Simulation summary

With HSE06 on r²SCAN geometries, we obtain for an O atom (neighbours Ga at 1.86 Å (which has 4 O), Zn at 2.01 Å (3 O), Zn at 2.04 Å (4 O), In at 2.56 Å (6 O); 2.45 Å from the defect) at an O vacancy (charge +2; the missing O was bonded to 2 Ga and 2 Zn; nearest metals Zn at 2.1 Å, Ga at 2.3 Å, Ga at 2.4 Å, Zn at 2.4 Å and Ga at 2.9 Å) in low-density a-InGaZnO4 model with ρ = 5.53 g·cm⁻³ (remark: such values missed their lab check; a learned potential made the glass) a quadrupole coupling C_Q of ¹⁷O of 4.88 MHz and a field-gradient asymmetry η of 0.46.